First-principles data

[HSE] an O vacancy with added H near the interface of monoclinic HfO2(001) on amorphous SiO2, 0.2 Å into the monoclinic HfO2 from interface 1 (remark: one site in one model; the defect moves or rebonds away from this site; includes a wider rearrangement of the stack; its depth differs with its charge; this method missed its lab check): trap energy above the monoclinic HfO2 valence band, +1/-1 transition = 4.54 eV